Within HSE06, the Cl-C pair (ClO–CO) in monoclinic Ga2O3 (charge 0, spin 1/2, on the O site with 3 Ga at a mean 1.91 Å and the O site with 4 Ga at a mean 2.01 Å, about Cs symmetry, nucleus: Cl with 3 Ga at 2.21 to 2.49 Å, part of the defect, 2.92 Å from the atom with the most spin) (remark: this charge is never the stable one; the isotropic part lacks core polarization; in a test radical the isotropic part was over 25% off the all-electron value) is found to have a ³⁵Cl A-tensor eigenvalue with the smallest absolute value of -0.64 MHz, a chlorine-35 hyperfine interaction principal value of second-largest magnitude of -1.07 MHz and a ³⁵Cl principal hyperfine coupling constant of largest magnitude of 6.40 MHz.